Computed values

With r2SCAN meta-GGA, we obtain for the carbon–tellurium complex (C<sub>i</sub>–Te<sub>Si</sub>) in diamond cubic Si (overall spin moment 1 μB when the defect charge is +1, 0 μB when it is 0) (remark: such values missed their lab check) a relaxation energy in charge state +1, from the equilibrium geometry of charge state 0 of 0.08 eV, a Huang–Rhys factor for lattice relaxation after the charge-state change 0 → +1, evaluated in charge state +1 of 3.1, an effective phonon energy ħΩ in charge state +1, along the +1/0 configuration coordinate of 26 meV, a relaxation energy in charge state 0, from the equilibrium geometry of charge state +1 of 0.08 eV, a Huang–Rhys factor for lattice relaxation after the charge-state change +1 → 0, evaluated in charge state 0 of 3.0 and an effective phonon energy ħΩ in charge state 0, along the +1/0 configuration coordinate of 25 meV.